Computed values

Q: What does r2SCAN+rVV10 give for triclinic SnNbO3 (P-1, no. 2)?
A: The density is 5.77 g/cm³, the energy above competing phases is 50 meV/atom, the cohesive energy is 6.08 eV/atom and the states at Fermi level is 0.05 per eV per atom.

Q: What does r²SCAN give for Ba3V4Ag3 (Cmcm)?
A: The volume is 27.4 Å³ per atom.

Task: estimate the r²SCAN result for the (110) full-Heusler Mn2TiSi surface.
Answer: work function 4.53 eV

Task: estimate the r²SCAN result for cubic Mg3Ni3Rh8Ga2 (Pm-3m, no. 221).
Answer: bulk modulus 183 GPa